DFT results

Formula	Symmetry	System	Theory	Result
tetragonal Si5C(100)	#119	5.4 Å film, hydrogen-capped	r2SCAN+rVV10	CBM depth below vacuum 3.77 eV
orthorhombic ordered In0.5Ga0.5S0.5Te0.5	#31	-	PET-OMAD-S (machine-learned potential)	lowest optical phonon frequency at Γ (imaginary shown as negative) 36.59 cm⁻¹